DFT results

Q: What does r2SCAN+D3(BJ)-ATM give for a Hf3ZnO(1 1 0) slab (space group No. 63) (9.6 Å thin film)?
A: The work function is 3.71 eV.

Task: estimate the r2SCAN+SOC result for a Hf4C3(11-20) slab (space group No. 166) (8.2 Å thin film).
Answer: work function 3.33 eV